First-principles data

Calculations on the gas-phase dissociation Co(NH2)(iPr-amd)⁻ → Co(NH2)⁻ + iPr-amd (iPr-amd: N,N'-diisopropylacetamidinato) with ωB97M-V//ωB97X-D3(BJ) (remark: not checked against measurements) yield a 0 K dissociation energy of 3.53 eV.
With rev-vdW-DF2, we obtain for HCOOH on the (0001) face of ruthenium precovered by N,N′-dimethylacetamidinate at 3.1 per nm² (1.59 nm² cell, Me-amd: N,N'-dimethylacetamidinate) (remark: this method missed its lab check on clean surfaces; the clean surface's cell may differ in width; it binds differently on the clean surface) a change in adsorbate binding energy from the clean surface (positive = weakened, negative = strengthened) of 0.38 eV.
Calculations on an O atom (neighbours Ga at 1.77 Å (which has 3 O), In at 2.18 Å (5 O), In at 2.21 Å (5 O); 2.66 Å from the defect) at an O vacancy (charge +2; the missing O was bonded to 1 In, 1 Ga and 2 Zn; nearest metals Ga at 2.4 Å, In at 2.5 Å, Zn at 2.5 Å, Zn at 2.8 Å and Ga at 3.2 Å) in reduced-density amorphous InGaZnO4 (ρ = 5.53 g cm⁻³) (1 eV line broadening, absolute energy scale set by the measured peak of ZnO) with r²SCAN with half a core hole (remark: not checked against measurements; a learned potential made the glass) yield a cross section at the 1st of 4 maxima in the O K-edge NEXAFS spectrum of 1.21 Mb, a σ_abs at O K-edge peak 2 of 4 of 0.95 Mb, an O K-edge XANES peak cross-section (peak 3 of 4) of 0.74 Mb and an O K-edge absorption cross section at the 4th of 4 peaks of 0.44 Mb.
With ωB97X-D3(BJ), we obtain for gaseous PdCp2⁻ (doublet, rearranged, anion of: bis(cyclopentadienyl)palladium) a Hirshfeld charge q(Pd) of 0.56 e and a Hirshfeld spin on Pd of 0.64.
Calculations on the Rh cluster of 5 atoms on β-Si3N4(10-10) carrying 4.5 NH2/nm² and 4.5 NH/nm² (adsorbed without reacting with the surface) with r²SCAN+rVV10 (remark: this method missed its lab check; may include a change of the surface itself; an atom lies within the surface) yield a total energy difference, heaped or upright configuration minus flat-lying configuration of -2.00 eV.
With binary-encounter-Bethe (BEB) theory on G0W0 levels//ωB97X-D3(BJ), we obtain for gaseous Sr(OH) (name: hydroxostrontium) (remark: not checked against measurements) an electron-impact TICS at 8 eV of 2.07 Å², an electron-impact TICS at 10 eV of 3.13 Å², an electron-impact TICS at 12 eV of 4.16 Å², an electron-impact TICS at 15 eV of 5.27 Å², an electron-impact TICS at 20 eV of 6.48 Å² and an electron-impact TICS at 30 eV of 7.44 Å².
With DFT (PBEsol), we obtain for Hf0.5Zr0.5O2 with the monoclinic P21/c structure and dual cation substitution by Al (6.25%) and P (6.25%) (zero stress, one Hf14Zr14Al2P2O64 special quasirandom structure (SQS)) (remark: a more distorted form of the stress-free monoclinic phase is lower) a mean static dielectric constant at fixed strain of 18.3, a lowest principal clamped static permittivity ε^S of 15.8, a second-largest principal static permittivity at constant strain of 18.2 and a maximum principal value of the clamped static dielectric tensor (constant strain) of 20.9.
Calculations on [Mn(C2H6O7P2)(H2O)4]+ in water (octahedral, quintet, ligand bound by 2 phosphoryl O, protonated at alcohol O and phosphoryl O ×2; ligand, in any protonation state: 1-hydroxyethane-1,1-diphosphonate) with B3LYP-D4/C-PCM with no outer waters yield a minimum bond length between Mn and the ligand's phosphoryl O of 1.865 Å, a longest bond length from Mn to the ligand's phosphoryl O of 1.874 Å, a shortest Mn–O(water) distance of 2.006 Å and a longest Mn–water bond distance of 2.227 Å.
With HSE06 on r²SCAN geometries, we obtain for an extra Co atom in amorphous TiSi2O6 (mean over cells' lowest sites) (remark: not checked against measurements; a learned potential made the glass; charge or spin leaves the guest in some cells; an electronic state is unsure; this method may prefer other sites) a transition level ε(0/-) measured from the VBM of 4.59 eV.
With G0W0@ωB97X-D3(BJ)//ωB97X-D3(BJ), we obtain for gaseous LuMe2 (name: dimethyllutetium) (remark: not checked against measurements) a binding energy of occupied level 1, counted from the highest, with levels of like energy grouped of 6.2 eV, a binding energy of occupied level 2, counted from the highest, with levels of like energy grouped of 8.8 eV, a binding energy of occupied level 3, counted from the highest, with levels of like energy grouped of 9.0 eV, a binding energy of occupied level 4, counted from the highest, with levels of like energy grouped of 9.6 eV, a binding energy of occupied level 5, counted from the highest, with levels of like energy grouped of 9.9 eV and a binding energy of occupied level 6, counted from the highest, with levels of like energy grouped of 13.2 eV.
With rev-vdW-DF2, we obtain for a bilayer of GaSe-type Ga2SSe (Se-Ga-Ga-S from the bottom) on GaS sliding from AbbA BaaB to AbbA CbbC stacking (sites labeled bottom to top, uppercase for anions and lowercase for cations, strained to the same lattice parameter) (remark: not checked against measurements) an in-plane lattice constant of 3.645 Å, a change in the electrostatic potential jump, upper minus lower vacuum of 2.1 mV and a switchable 2D polarisation (half the magnitude of the change in vertical dipole per unit area) of 0.009 pC/m.
With optB88-vdW//rev-vdW-DF2, we obtain for WOF4 adsorbed on Si-terminated tetragonal WSi2(112) precovered with 4.8 CH3 per nm² (1.24 nm² cell) (remark: the same calculation in rev-vdW-DF2 missed its lab check on clean surfaces; it binds differently on the clean surface) a change in adsorbate binding energy from the clean surface (positive = weakened, negative = strengthened) of 0.19 eV.
With HISS + transition-state theory with r²SCAN prefactors, we obtain for interstitial H in amorphous In-Ge oxide (In:Ge = 5:1) (155-atom sample no. 4) (remark: a learned potential made the glass; the activation energy is too high, to judge by measurements on In-Ga-Zn oxides) a log₁₀ D_q (cm² s⁻¹), q = +1, at 100 °C of -16.7, a log₁₀ D_q (cm² s⁻¹), q = +1, at 200 °C of -13.5, a log₁₀ D_q (cm² s⁻¹), q = +1, at 300 °C of -11.4 and a log₁₀ D_q (cm² s⁻¹), q = +1, at 400 °C of -10.0.
With harmonic transition-state theory on rev-vdW-DF2, we obtain for CH3OH* → CH3O* + H* on EtCp-precovered Rh(111) (1.9 EtCp/nm²) (supercell area of 1.57 nm²) (remark: this method missed its lab check on clean surfaces' barriers) a log₁₀ of the forward rate constant k_f (s⁻¹) at 200 °C of 5.6, a log₁₀ of the forward rate constant k_f (s⁻¹) at 300 °C of 6.7, a log₁₀ of the forward rate constant k_f (s⁻¹) at 400 °C of 7.5 and a log10 of the reverse rate constant in s⁻¹ at 300 °C, per site at unit coverages of 6.8.
Calculations on the band of the bend of OH bonded to three Ti (4 modes per cell) at the reacting site after the step O-H* + MoO2Cl2 → O-MoO2Cl* + HCl on TiN(111):O (full layer at next-N sites) with H on 1 in 3 O (0.9 nm² surface cell) with DFT (PBEsol) (remark: not checked against measurements; an idealized termination; the product may have lower forms) yield an I_IR per cell (E ⊥ surface) of 17 km/mol.
Calculations on an O atom (bonded to 2 In, 1 Ga and 1 Zn; 2.82 Å from the defect) at an O vacancy with one H 2.4 Å away (charge -1; as H on metal; the missing O was bonded to 2 In, 1 Ga and 1 Zn; the metals nearest to the vacant site are In at 1.7 Å, Ga at 1.9 Å, Zn at 2.3 Å, In at 2.6 Å and Zn at 3.4 Å) in a-In–Ga–Zn–O with cation ratio In:Ga:Zn = 1:3:6 with LAK on r²SCAN geometries (remark: such values missed their lab check; a learned potential made the glass; it may ionize in a larger cell; metals trap two of the electrons, and in HSE06 such forms are almost never as stable as charge +1) yield a ¹⁷O NMR quadrupolar coupling parameter C_Q of -1.98 MHz.